DFT results

Calculations on a Ga atom (bonded to 6 O; 3.91 Å from the defect) at an O vacancy (charge +2; the missing O was bonded to 1 In, 1 Ga and 1 Zn; nearest metals Ga at 2.2 Å, In at 2.3 Å, Zn at 2.3 Å, Zn at 2.7 Å and Zn at 3.2 Å) in amorphous InGaZnO4 (cooled at 3 K/ps) with HSE06 on r2SCAN geometries (remark: such values missed their lab check; a learned potential made the glass) yield a quadrupole coupling C_Q of ⁷¹Ga of 9.2 MHz.